DFT results

formula & space group & case & theory & remark & result \\
\hline
NbWCu2Al4 & C222 & C222 order & SOGGA & - & computed electronic band gap 0.00 eV \\
rh-In$_2$O$_3$ & - & - & BLYP & - & reciprocal of the direction-averaged inverse hole effective mass 1.706 m₀ \\
MoNb$_4$ & #87 & - & MS2 & - & N(E) within ~0.2 eV of E$_F$ 1.157 states/eV per atom \\
ordered ZrS$_{0.8}$Se$_{1.2}$ & #12 & - & rev-vdW-DF2 & - & atomic volume 24.1 Å³ per atom \\
B2 CoSi & - & -1% [111] uniaxial strain & PET-OMat-S (machine-learned potential) & - & atomic volume 10.8 Å³ per atom \\
Al$_2$CuRuCo & #99 & +3.6% shear deformation between [001] and [100] & DFT (PBEsol) & - & N(E) within ~0.2 eV of E$_F$ 0.703 states/eV per atom; strain energy 6.607 meV/atom; shear stress 4.809 GPa \\
Ge2HfSiO8 & Pmmm & - & MACE-MPA-0+D3(BJ) (machine-learned potential) & - & formation enthalpy -2.51 eV per atom \\
Al$_2$InNP$_2$ & #156 & - & DFT-LDA & - & N(E) within ~0.4 eV of E$_F$ 0.076 states/eV per atom \\
A15 Ti$_3$Sb & - & under biaxial strain of -0.8% in the (001) plane & revTPSS & - & N(E) within ~0.2 eV of E$_F$ 1.648 states/eV per atom \\
GaSc$_3$ & #221 & - & DFT (PBEsol) & - & formation enthalpy -0.34 eV per atom \\
PtLa$_4$O$_8$ & #65 & at p = 3 GPa & HSE06 hybrid DFT & - & distance from O to its farthest first-shell neighbor 2.187 Å; volume change -2.256 % \\
Co$_{12}$Pt$_3$Fe & #123 & - & EAM (force field) & - & bulk modulus 184 GPa \\
FeMn & Pm-3m & - & DFT (PBEsol) & - & N(E) within ~0.2 eV of E$_F$ 1.101 states/eV per atom; average Fermi velocity 3.218 10⁵ m/s; electron spin polarization in an energy window around E$_F$ 48.52 %; highest spin moment of any atom 1.706 μB \\
Au$_6$MnTi & #12 & - & DFT-LDA & - & N(E) within ~0.2 eV of E$_F$ 0.602 states/eV per atom; electron spin polarization in an energy window around E$_F$ -16.56 %; highest spin moment of any atom 3.889 μB \\
Gd$_2$BaS$_3$ & #12 & at the lattice parameters of BaGd$_2$Se$_3$ & DFT (PBEsol) & - & mean nearest-neighbour distance 2.943 Å; mean bond length between the S site and its 6 nearest neighbours 3.002 Å \\
CH$_4$N$_2$Se & #113 & - & r2SCAN+D3(BJ) & doubtful: the result may have an error that comes from the set-up or the analysis & conduction-band effective mass 1.83 m₀ \\
Sn$_2$Ag$_2$Sr & #59 & - & DFT (PBEsol) & - & bulk modulus 61 GPa \\
SnHf$_2$Se$_6$ & #12 & at the lattice parameters of Hf$_2$TiSe$_6$ & HSE06 hybrid DFT & - & computed minimum direct energy gap 1.202 eV \\
Ce2FeGe4 & Amm2 & -2% uniaxial strain along [100] & DFT (PBEsol) & - & computed electronic band gap 0.00 eV \\
Nb2GaC MAX phase & P63/mmc & +0.5% uniaxial strain along [0001] & DFT-LDA & - & N(E) within ~0.2 eV of E$_F$ 0.438 states/eV per atom \\
BiLuSr$_2$O$_6$ & #12 & - & MACE-MPA-0 (machine-learned potential) & - & formation enthalpy -2.63 eV per atom \\
Tb$_3$TlRb$_2$S$_6$ & #12 & - & TASK & - & magnetic moment 1.50 μB/atom \\
intermetallic Ru₂FeNiAl₄ & P4mm, #99 & - & r2SCAN meta-GGA & - & atomic volume 12.8 Å³ per atom \\
CO & #62 & - & MACE-MPA-0+D3(BJ) (machine-learned potential) & doubtful: it relaxed to a cell whose proportions differ from the given one's by over 8% & atomic volume 25.5 Å³ per atom \\